Calculated properties

Task: estimate the HISS result for bismuth replacing hafnium in monoclinic HfO2 (spin state with total moment 0 μB for defect charge +1 and 1 μB for defect charge 0) (remark: one charge is never the lowest (negative U); such values missed their lab check).
Answer: PL FWHM (0 K, electron capture, initial charge +1) 0.68 eV

Q: What does DD-r2SCAN give for cadmium replacing silicon in beta-Si3N4 (spin state with total moment 2 μB for defect charge 0 and 1 μB for defect charge -1) (remark: the spin is unsure; such values missed their lab check)?
A: The PL FWHM (0 K, electron capture, initial charge 0) is 0.58 eV.

Q: What does HISS give for vanadium replacing silicon in 4H-SiC (at the k site of Si, total magnetic moment 0 μ_B for q = +1 and 1 μ_B for q = 0) (remark: such values missed their lab check)?
A: The PL FWHM (0 K, electron capture, initial charge +1) is 0.45 eV and the emission FWHM at 0 K for hole capture in charge state 0 is 0.43 eV.

Task: estimate the DD-r2SCAN result for interstitial Sc in diamond cubic Si (Fd-3m) (net spin 1 μB at charge +2 and 2 μB at charge +1) (remark: the spin is unsure; such values missed their lab check).
Answer: PL FWHM (0 K, electron capture, initial charge +2) 0.09 eV and emission FWHM at 0 K for hole capture in charge state +1 0.10 eV

Task: estimate the DFT-HSE06 result for a vacancy of N in wurtzite GaN (P63mc) (net spin 1 μB at charge +2 and 0 μB at charge +1) (remark: one charge is never the lowest (negative U); such values missed their lab check).
Answer: PL FWHM (0 K, electron capture, initial charge +2) 0.41 eV